Calculated properties

Within AM05, Ga₃AlPAs₃ (P3m1) ((0001) plane strained biaxially by -2%) is found to have a theoretical energy gap of 1.00 eV.
Within DFT (r2SCAN), the Ni-Pt-Al compound NiPtAl₂ (I4̄m2) is found to have a mean atomic volume of 13.2 Å³ per atom.
Within r²SCAN+D3(BJ)-ATM, potassium lanthanum selenide (KLaSe₂) (P6₃/mmc) is found to have a lowest zone-centre optic mode frequency (negative when imaginary) of 32.38 cm^-1, an ε_∞ (isotropic average) of 4.835, a direction-averaged n(0) of 2.199 and a signed birefringence (n_ε − n_ω) of -0.276.
MgScIrPb (F-43m) (on the lattice of MgScIrSn) was studied in DFT (r2SCAN), where its theoretical energy gap equals 0.45 eV.
Within r²SCAN+SOC, yttrium gallium nitride (Y₃GaN) (Pm3̄m) (+1.6% strain along the [001] axis, no transverse cell relaxation) is found to have an electronic DOS in a window of about ±0.2 eV centered on the Fermi energy of 0.376 states/eV per atom, a ΔE vs. the undeformed cell of 3.257 meV/atom and an axial stress under uniaxial loading (tensile positive) of 2.993 GPa.
Within r²SCAN+rVV10+SOC, the Ag-Cu-Sn compound AgCuSn₂ (P4/mmm) (remark: doubtful) is found to have an electronic DOS in a window of about ±0.2 eV centered on the Fermi energy of 0.311 states/eV per atom and a mean Fermi speed of 10.09 10⁵ m/s.
Within r²SCAN+rVV10, the Mg-Zn-Cu compound Mg₃Zn₂Cu (Cmmm) is found to have an electronic DOS in a window of about ±0.2 eV centered on the Fermi energy of 0.272 states/eV per atom.
delafossite copper gallium oxide ((101̄0) plane strained biaxially by +0.5%) was studied in DFT (LDA), where its lowest zone-centre optic mode frequency (negative when imaginary) equals 123.8 cm^-1.
magnesium yttrium tin nitride (MgY₂SnN₄) (I4̄2m) was studied in HSE12s, where its theoretical E_g (direct) equals 3.060 eV, its directional harmonic mean hole mass ⟨1/m_h*⟩⁻¹ equals 1.784 mₑ, its Hill-averaged shear modulus G_H equals 40.11 GPa, its E_Hill equals 108.5 GPa, its elastic stiffness c11 equals 157.9 GPa and its elastic stiffness c12 equals 104.8 GPa.
Cd₃Zn₃S₂Se₄ (P3m1) was studied in AM05, where its theoretical energy gap equals 0.79 eV.
Within DFT (r2SCAN), Ru4GeSi3 (R3) (at 4 GPa) is found to have a ΔV/V of -1.782 %.
lithium magnesium antimonide (LiMgSb) (P6₃mc) was studied in DFT-PBEsol, where its theoretical energy gap equals 0.98 eV.